DFT results

Formula, Space group, System, Functional, Remark, Result
monoclinic BiSe2, C2/m, "2D slab, 2L", HSEsol+SOC, -, computed band-gap energy 0.98 eV
monoclinic InGeTe3, P2_1/m, "(010) surface, 6.4 Å thick layer", WC, -, computed band-gap energy 0.00 eV
orthorhombic TaNb5As3P3, Imm2, "P_As^{×} center (site 3 of 3), 48-atom host supercell", HSE06, -, DOS near EF (about ±0.4 eV) 0.158 states/eV per atom
trigonal SrMgAu2Ga2, P-3m1, -, HSE06, -, DOS near EF (about ±0.2 eV) 0.284 states/eV per atom
triclinic Tl2Pb2Se3, P-1, "Cd_Tl center, 1 out of 8", r²SCAN, -, a-axis lattice constant 4.357 Å; lattice parameter b 6.913 Å; c-axis lattice parameter 7.555 Å; mean dopant-site bond length (CN = 7) 3.278 Å; atomic volume change ΔΩ/Ω0 -2.405 %
TiTaAl4, Cmcm, "(010) surface, 6.1 Å film", PBEsol, -, workfunction 4.27 eV
rhombohedral Zr3N, R-3c, "B_i^{×} center, supercell size: 32 atoms, chemical potential limit: N-rich", MS0, doubtful: it includes the strain energy of another functional's geometry, ΔEf -0.53 eV
cubic Ni15SiAl16, Fm-3m, -, PBEsol, -, DOS near EF (about ±0.4 eV) 0.372 states/eV per atom